First-principles data

formula, symmetry, system, method, remark, result
"P-substituted SiGe (F-43m, Ge-site dopant fraction 6.25%, dopant concentration 1.5×10²¹ cm⁻³)", -, "ordered alloy, neutral dopants in a periodic supercell, undoped r2SCAN lattice parameters, without SOC", HSE06 on r2SCAN geometries, not checked against measurements; the sampled k-points may miss some valleys, Fermi level above the conduction band edge (undoped host with as many electrons in jellium) 0.376 eV
monoclinic hafnium oxide, -, "pair made of a vacancy on the hafnium sublattice and a tungsten-on-hafnium substitution, q = -2", r2SCAN meta-GGA, -, Bader charge of O (one atom 1.2 Å from the defect's centre) -1.03 e; Bader charge of O (one atom 1.4 Å from the defect's centre) -1.01 e; Bader charge of O (one atom 2.4 Å from the defect's centre) -1.19 e; Bader charge of O (one atom 2.6 Å from the defect's centre) -1.19 e; Bader charge of O (one atom 2.7 Å from the defect's centre) -1.34 e; Bader charge of O (one atom 2.8 Å from the defect's centre) -1.27 e
the gas-phase dissociative electron attachment e⁻ + GeH3(SH) → GeH2(SH)⁻ + H, -, -, PBE0-D3(BJ)//ωB97X-D3(BJ), not checked against measurements, thermochemical threshold energy at 0 K 1.31 eV
YPd2In, Fm-3m, r2SCAN-relaxed structure, r2SCAN meta-GGA, the lattice has imaginary phonons at 295 K in one or more functionals, ballistic conductance per area (across the (001) plane) 0.671 ×10¹⁵ S/m²; ballistic conductance per area (across the (110) plane) 0.715 ×10¹⁵ S/m²; ballistic conductance per area (across the (111) plane) 0.753 ×10¹⁵ S/m²
Σ9 (111)/(-1-15)[1-10] asymmetric tilt grain boundary in bcc W, -, -, r2SCAN meta-GGA, not checked against measurements, "work of separation to the crystal's plain, relaxed faces 5.05 J/m²; work of cleaving the perfect crystal on the boundary's planes 7.95 J/m²"
an O vacancy with added S near the interface of amorphous Al2O3 on amorphous InGaZnO4, -, 0.7 Å into the amorphous InGaZnO4 from interface 2, HSE06 hybrid DFT, one site in one model; a lower structure may be missing; a nearby site is lower; a lower state of another sort isn't counted; includes a wider rearrangement of the stack; not checked against measurements, binding energy (positive if bound) relative to a free S atom (charge +2 before and after) 1.79 eV
polar orthorhombic (Pca21) Hf0.5Zr0.5O2 with Pb on 3.12% of the cation sites and compensating vacancies on 1.56% of the O sites, -, "stress-free, one quasi-random Zr16Hf15PbO63 cell, lowest unconstrained path found for polarization reversal in 32 formula units", DFT (PBEsol), not checked against measurements; the saddle is unconfirmed, switching barrier 44.3 meV per formula unit
the gas-phase dissociative electron attachment e⁻ + Sn(dmamp) → Sn⁻ + dmamp, -, dmamp: 1-dimethylamino-2-methyl-2-propoxo, ωB97M-V//ωB97X-D3(BJ), not checked against measurements, thermochemical threshold energy at 0 K 2.61 eV
electron-induced loss of a singly charged chlorine cation from gas-phase GaOCl leaving neutral GaO and 2 free electrons, -, -, B2GP-PLYP-D3(BJ)//ωB97X-D3(BJ), not checked against measurements, thermochemical threshold energy at 0 K 16.78 eV
N_O in amorphous In-Ga-Zn-O (In:Ga:Zn = 3:1:2), -, "O site coordinated by one Ga (1.88 Å), one Zn (2.01 Å) and two In (2.10, 2.16 Å) in the pristine host, Fermi level at CBM, relative to ½N2 and ½O2", HISS, "a learned potential made the glass; not checked against measurements, and a related check on crystals missed; a single hole may be bound too weakly; one site in one model; may include the glass's own relaxation", formation energy (charge 0) 4.82 eV
wurtzite-type GaN with strontium substituted on 12.5% and titanium on 12.5% of the cation sites, -, "zero external stress, random alloy modelled by one Ga36Sr6Ti6N48 SQS", HSE06 hybrid DFT, the same calculation in r2SCAN+rVV10 missed its lab check, optical permittivity perpendicular to c 5.59; optical permittivity along c 5.72
adlayer of RuCp on Ru(0001), -, supercell area of 1.59 nm², RPBE//rev-vdW-DF2, not checked against measurements, "mean formation energy per adsorbate (4.4 per nm², against Ru(s), CH4(g) and H2(g)) 7.04 eV"